Computed values

At the LAK on r²SCAN geometries level, an In atom (with a share of the trapped electrons; neighbours O at 2.20, 2.22 and 2.24 Å; nearest metal Zn at 2.96 Å; 3.88 Å from the defect) at interstitial H (charge -1; as a hydroxyl; nearest metals Zn at 2.3 Å, Ga at 2.3 Å, In at 2.5 Å, Ga at 2.8 Å and In at 2.8 Å) in a-InGaZnO₄ obtained at a quenching rate of 3 K ps⁻¹ (remark: such values missed their lab check, which had only other elements; a learned potential made the glass; it may ionize in a larger cell; metals trap two of the electrons, and in HSE06 such forms are almost never as stable as charge +1) shows a nuclear quadrupole interaction constant C_Q(¹¹⁵In) of -296 MHz and an asymmetry η_Q of the quadrupole coupling tensor of 0.79.